Calculated properties

Calculations on gaseous AlMe2(NiPr2) (name: (diisopropylamido)dimethylaluminium) with PBE0-D3(BJ)//ωB97X-D3(BJ) (remark: not checked against measurements; the ion is at best metastable) yield an adiabatic electron affinity of -0.13 eV and an anion vertical detachment energy of 0.54 eV.
With RPBE, we obtain for O-vacancy defect near the interface of an amorphous SiO2 film on amorphous InGaZnO4 (model #2) (1.2 Å into the amorphous InGaZnO4 from interface 1, total charge 0, reaction: the O vacancy + H2 → 2 H on its cations) (remark: one path at one site in one model; the products have a lower arrangement; not checked against measurements) an energy of the final state relative to the neutral site alone and H2 in the gas of 1.10 eV.
With transition-state theory on ωB97M-V//PBE0-D3(BJ), we obtain for the gas-phase reaction Ag(NEtMe) → Ag(NHMe) + C2H4 (remark: not checked against measurements; the program warned about an electronic state) a log10 of the high-pressure rate constant in s⁻¹ (200 °C) of -11.5, a log10 of the high-pressure rate constant in s⁻¹ (300 °C) of -7.2 and a log10 of the high-pressure rate constant in s⁻¹ (400 °C) of -4.1.
With rev-vdW-DF2, we obtain for 4% biaxially tensile-strained free-standing ML 2H-WSe2 containing one Se_W defect (remark: not checked against measurements) a formation energy when neutral (from solid Se and bcc W) of 3.40 eV, a formation energy when neutral (W-rich) of 4.08 eV and a formation energy when neutral (Se-rich) of 2.05 eV.